Simulation summary

At the DFT (PBEsol) level, scheelite SrWO₄ (+1.5% uniaxial deformation along [110]) (remark: doubtful) shows a mean electron mass of 2.89 electron masses.
At the HSE06 hybrid DFT level, Ge1 Si2 Ta1 W2 (Amm2, orthorhombic) (external pressure of 5 GPa) shows a volume of 14.6 Å³ per atom.